Computed values

- gas-phase dissociative electron attachment e⁻ + GeMe2 → GeMe + CH3⁻: r²SCAN-D4//ωB97X-D3(BJ) (remark: not checked against measurements; a structure keeps a stray imaginary mode) thermochemical reaction threshold ΔE(0 K) 2.66 eV
- gas-phase dissociative ionization e⁻ + GaHEt → GaEt + H⁺ + 2 e⁻: ωB97M-V//ωB97X-D3(BJ) (remark: not checked against measurements) thermochemical reaction threshold ΔE(0 K) 15.07 eV
- gas-phase ion-pair process e⁻ + RhF2(OH) → RhF2⁺ + OH⁻ + e⁻: CCSD(T)//ωB97X-D3(BJ) (remark: not checked against measurements) thermochemical reaction threshold ΔE(0 K) 11.09 eV
- the gas-phase ion-pair formation e⁻ + SiF3O → SiOF2⁺ + F⁻ + e⁻: B2GP-PLYP-D3(BJ)//ωB97X-D3(BJ) (remark: not checked against measurements) thermochemical reaction threshold ΔE(0 K) 12.41 eV
- gas-phase dissociative ionization e⁻ + SnH3(tBu) → SnH3⁺ + tBu + 2 e⁻: CCSD(T)//ωB97X-D3(BJ) (remark: not checked against measurements) thermochemical reaction threshold ΔE(0 K) 10.22 eV
- electron-impact cracking of TeCl2 gas to TeCl⁺ + Cl + 2e⁻: PBE0-D3(BJ)//ωB97X-D3(BJ) (remark: not checked against measurements) thermochemical reaction threshold ΔE(0 K) 11.39 eV
- gas-phase dissociative electron attachment e⁻ + GaMe2(NH2) → GaMe2 + NH2⁻: B2GP-PLYP-D3(BJ)//ωB97X-D3(BJ) (remark: not checked against measurements) thermochemical reaction threshold ΔE(0 K) 3.34 eV
- the gas-phase ion-pair formation e⁻ + AlH2(OH) → AlH(OH)⁺ + H⁻ + e⁻: PBE0-D3(BJ)//ωB97X-D3(BJ) (remark: not checked against measurements) thermochemical reaction threshold ΔE(0 K) 9.98 eV
- F⁻ formation from gaseous MnF3 by electron-induced ion-pair dissociation, leaving MnF2⁺: PBE0-D3(BJ)//ωB97X-D3(BJ) (remark: not checked against measurements) thermochemical reaction threshold ΔE(0 K) 10.95 eV
- gas-phase dissociative electron attachment e⁻ + Hdmae → CH2NMe2 + CH2OH⁻, parent molecule: 2-dimethylaminoethanol: r²SCAN-D4//ωB97X-D3(BJ) (remark: not checked against measurements) thermochemical reaction threshold ΔE(0 K) 3.45 eV
- electron-impact cracking of C2HF5 gas to C2F5⁺ + H + 2e⁻, parent molecule: pentafluoroethane: B2GP-PLYP-D3(BJ)//ωB97X-D3(BJ) (remark: this method's mean absolute error is over its lab check's limit) thermochemical reaction threshold ΔE(0 K) 13.58 eV
- gas-phase dissociative ionization e⁻ + SnH3(NHMe) → SnH2(NHMe)⁺ + H + 2 e⁻: B2GP-PLYP-D3(BJ)//ωB97X-D3(BJ) (remark: not checked against measurements) thermochemical reaction threshold ΔE(0 K) 9.63 eV
- dissociative ionization channel Ru(allyl)(g) + e⁻ → Ru(g) + allyl⁺(g) + 2 e⁻: r²SCAN-D4//ωB97X-D3(BJ) (remark: not checked against measurements; an atom's spin-orbit lowering may be too small) thermochemical reaction threshold ΔE(0 K) 10.96 eV
- the gas-phase ion-pair formation e⁻ + PMe2(NHMe) → PMe(NHMe)⁺ + CH3⁻ + e⁻: B2GP-PLYP-D3(BJ)//ωB97X-D3(BJ) (remark: not checked against measurements) thermochemical reaction threshold ΔE(0 K) 9.27 eV
- gas-phase dissociative ionization e⁻ + SeEt2 → SeEt + C2H5⁺ + 2 e⁻: CCSD(T)//ωB97X-D3(BJ) (remark: not checked against measurements) thermochemical reaction threshold ΔE(0 K) 10.71 eV
- InCl2⁻ formation by electron attachment to gas-phase InCl2Br with loss of a neutral bromine atom: PBE0-D3(BJ)//ωB97X-D3(BJ) (remark: not checked against measurements) thermochemical reaction threshold ΔE(0 K) -0.08 eV
- the gas-phase dissociative ionization e⁻ + PdCl2(PMe3) → PdCl2⁺ + PMe3 + 2 e⁻: ωB97M-V//ωB97X-D3(BJ) (remark: not checked against measurements) thermochemical reaction threshold ΔE(0 K) 13.66 eV
- the gas-phase dissociative ionization e⁻ + In(CH2SiMe3)Cl2 → InCl2 + CH2SiMe3⁺ (rearranged) + 2 e⁻: ωB97M-V//ωB97X-D3(BJ) (remark: not checked against measurements) thermochemical reaction threshold ΔE(0 K) 9.14 eV
- gas-phase dissociative ionization e⁻ + tBuCOOH → tBu + HOCO⁺ + 2 e⁻, parent molecule: pivalic acid: ωB97M-V//ωB97X-D3(BJ) thermochemical reaction threshold ΔE(0 K) 11.82 eV
- H⁻ formation from gaseous CHFCl2 by electron-induced ion-pair dissociation, leaving CFCl2⁺: ωB97M-V//ωB97X-D3(BJ) (remark: not checked against measurements) thermochemical reaction threshold ΔE(0 K) 11.46 eV
- AsH2AsH⁻ formation by electron attachment to gas-phase As2H4 with loss of a neutral hydrogen atom, parent molecule: diarsane: B2GP-PLYP-D3(BJ)//ωB97X-D3(BJ) (remark: not checked against measurements) thermochemical reaction threshold ΔE(0 K) 1.49 eV
- gas-phase dissociative ionization e⁻ + AlCl2(NMe3) → AlCl(NMe3)⁺ + Cl + 2 e⁻: PBE0-D3(BJ)//ωB97X-D3(BJ) (remark: not checked against measurements) thermochemical reaction threshold ΔE(0 K) 10.61 eV
- gas-phase dissociative electron attachment e⁻ + Se(tBu)Cl → SeCl + tBu⁻: r²SCAN-D4//ωB97X-D3(BJ) (remark: not checked against measurements) thermochemical reaction threshold ΔE(0 K) 2.51 eV
- gas-phase dissociative ionization e⁻ + Rh(C5Me5)(C2H4) → Rh(C2H4)⁺ + C5Me5 + 2 e⁻: r²SCAN-D4//ωB97X-D3(BJ) (remark: not checked against measurements) thermochemical reaction threshold ΔE(0 K) 10.44 eV
- gas-phase dissociative electron attachment e⁻ + TaCl5(PMe3) → TaCl4(PMe3)⁻ + Cl: B2GP-PLYP-D3(BJ)//ωB97X-D3(BJ) (remark: not checked against measurements) thermochemical reaction threshold ΔE(0 K) 2.19 eV
- gas-phase dissociative electron attachment e⁻ + Rh(dmae)2 → Rh(dmae) + dmae⁻, dmae: 2-dimethylaminoethoxo: r²SCAN-D4//ωB97X-D3(BJ) (remark: not checked against measurements; a ground state's spin is unsure) thermochemical reaction threshold ΔE(0 K) 3.31 eV
- gas-phase dissociative ionization e⁻ + CF3COMe → CF3C(O)CH2 + H⁺ + 2 e⁻, parent molecule: 1,1,1-trifluoroacetone: r²SCAN-D4//ωB97X-D3(BJ) thermochemical reaction threshold ΔE(0 K) 17.44 eV
- gas-phase dissociative ionization e⁻ + c-C4H7F → C4H6F (SMILES F[C]1CCC1) + H⁺ + 2 e⁻, parent molecule: fluorocyclobutane: PBE0-D3(BJ)//ωB97X-D3(BJ) thermochemical reaction threshold ΔE(0 K) 17.66 eV
- gas-phase ion-pair formation e⁻ + SnMe(NH2) → Sn(NH2)⁺ + CH3⁻ + e⁻: B2GP-PLYP-D3(BJ)//ωB97X-D3(BJ) (remark: not checked against measurements) thermochemical reaction threshold ΔE(0 K) 9.03 eV
- the gas-phase dissociative ionization e⁻ + Co(SiH3)(CO)2 → Co(SiH3)(CO) + CO⁺ + 2 e⁻: r²SCAN-D4//ωB97X-D3(BJ) (remark: not checked against measurements; a ground state's spin is unsure) thermochemical reaction threshold ΔE(0 K) 15.15 eV
- dissociative (e,2e) ionization of gas-phase Mo(OH) to Mo⁺ and neutral OH: r²SCAN-D4//ωB97X-D3(BJ) (remark: not checked against measurements) thermochemical reaction threshold ΔE(0 K) 11.01 eV
- electron attachment to an isolated Rh(PF3)4 molecule with dissociation into neutral Rh(PF3)3 and the PF3⁻ anion: r²SCAN-D4//ωB97X-D3(BJ) (remark: not checked against measurements) thermochemical reaction threshold ΔE(0 K) 1.62 eV